crystal	symmetry	system	theory	remark	result
BiTa7O19	P-6c2	-	r2SCAN	signs depend on the cell's orientation	electro-optical coefficient r22 -0.44 pm/V
BaSn3O4	P-62c	at 600 K	r2SCAN	-	phonon thermal conductivity in the a direction inside one 100 nm grain 0.75 W/(m·K); lattice contribution to the thermal conductivity along b within one grain of size 100 nm 0.75 W/(m·K); κ_L along c in a single 100 nm grain 2.8 W/(m·K)
CaZnPb	P63mc	p-type transport	r2SCAN + spin-orbit coupling	The undoped crystal's own electrons and holes change the coefficient by 10 μV/K or more up to 10²⁰ per cm³ at 300 K, up to 10²⁰ at 600 K and up to 10²¹ at 900 K, and the second set's often at heavier doping and lower temperature too. Those values, of which some even have their sign reversed, hang on the overlap, and on giving electrons and holes the same relaxation time. r2SCAN can close a real gap. HSE06 gives these bands no gap	Seebeck coefficient at 600 K and a carrier concentration of 1e+18 cm⁻³ -54 uV/K; Seebeck coefficient at 600 K and a carrier concentration of 1e+19 cm⁻³ -54 uV/K; Seebeck coefficient at 600 K and a carrier concentration of 1e+20 cm⁻³ -50 uV/K; Seebeck coefficient at 600 K and a carrier concentration of 1e+21 cm⁻³ 29 uV/K
2H-molybdenum diselenide	-	electrons in the conduction band	HSE06 + spin-orbit coupling	-	Seebeck coefficient at 600 K and a carrier concentration of 1e+18 cm⁻³ -726 uV/K; Seebeck coefficient at 600 K and a carrier concentration of 1e+19 cm⁻³ -528 uV/K; Seebeck coefficient at 600 K and a carrier concentration of 1e+20 cm⁻³ -332 uV/K; Seebeck coefficient at 600 K and a carrier concentration of 1e+21 cm⁻³ -149 uV/K
SrMn2As2	I4/mmm	at 300 K	r2SCAN	-	median mean free path of heat-carrying phonons 11 nm; median v_g of heat-carrying phonons 2.0 km s⁻¹; median lifetime of heat-carrying phonons 5.5 ps
ordered W0.75Mo0.25SeS	P-6m2	at 600 K	r2SCAN+rVV10	-	lattice thermal conductivity 31 W/(m·K); lattice thermal conductivity κ_l in the absence of isotopic disorder 34 W/(m·K); lattice thermal conductivity at a crystallite size of 100 nm 15 W/(m·K); lattice thermal diffusivity α_L 15 mm²/s; volumetric heat capacity at constant volume 2.08 MJ/(m³ K); heat-capacity-weighted phonon–phonon linewidth in per cent of frequency 0.45
CsP4N7	Pnma	-	r2SCAN	-	frequency of the most intense IR-active phonon 1176 cm-1; absolute infrared intensity of the most intense band 4354 km/mol; infrared intensity sum 18455 km/mol; largest ω_LO among the polar modes 1373 cm-1
BaSrSiO4	P212121	at 600 K	r2SCAN	-	lattice thermal conductivity along the a axis 1.0 W/(m·K); phonon thermal conductivity along b 1.2 W/(m·K); phonon thermal conductivity parallel to c 0.97 W/(m·K)
CuCN2 (copper carbodiimide)	Cmcm	-	r2SCAN+rVV10	-	maximum phonon wavenumber 2073 cm-1; frequency of the uppermost LO branch as q → 0 2073 cm-1; centroid of the phonon DOS 545 cm-1; Debye temperature from the first moment of the phonon density of states 1046 K; maximum phonon gap 634 cm-1; zero-point energy 101.4 meV atom⁻¹
La13Gd3O24	C2	at 600 K	r2SCAN	-	phonon frequency at 50% of cumulative κ_lat (grain size 100 nm) 51 cm-1; phonon frequency at 90% of cumulative κ_lat (grain size 100 nm) 114 cm-1
CaZn2(O2)(PO4)2	C2/c	-	r2SCAN	-	Ca-projected mean phonon frequency 207 cm-1; Zn-projected mean phonon frequency 185 cm-1; P-projected mean phonon frequency 643 cm-1; O-projected mean phonon frequency 476 cm-1
Mn2(HPO3)F2	Pnma	at 300 K	r2SCAN+U	-	lattice thermal conductivity 3.4 W/(m·K); lattice thermal conductivity κ_l in the absence of isotopic disorder 3.4 W/(m·K); lattice thermal conductivity at a crystallite size of 100 nm 2.6 W/(m·K); lattice thermal diffusivity α_L 1.4 mm²/s; volumetric heat capacity at constant volume 2.44 MJ/(m³ K); heat-capacity-weighted phonon–phonon linewidth in per cent of frequency 2.4
ordered Ba0.75Ca0.25Se	Cmmm	at 600 K	r2SCAN+rVV10	-	phonon thermal conductivity in the a direction inside one 100 nm grain 1.2 W/(m·K); lattice contribution to the thermal conductivity along b within one grain of size 100 nm 1.1 W/(m·K); κ_L along c in a single 100 nm grain 1.4 W/(m·K)
Ga4Sb3As	I-42m	-	r2SCAN+rVV10	-	one-dimensional r.m.s. amplitude of vibration of gallium atoms at 298 K 0.103 angstrom; one-dimensional r.m.s. amplitude of vibration of antimony atoms at 298 K 0.095 angstrom; one-dimensional r.m.s. amplitude of vibration of arsenic atoms at 298 K 0.093 angstrom
VSb(PO4)2	P21/m	at 300 K	r2SCAN+U	-	cubic anharmonic force as a percentage of the harmonic force at classical thermal displacements 14; four-phonon share of heat-carrying phonon scattering in per cent 13; percentage of lattice thermal conductivity from wave-like tunnelling 9
AgIn3P2Te2	P-4m2	-	r2SCAN+rVV10	-	gravimetric heat capacity at constant volume (298 K) 0.244 kJ/(kg K)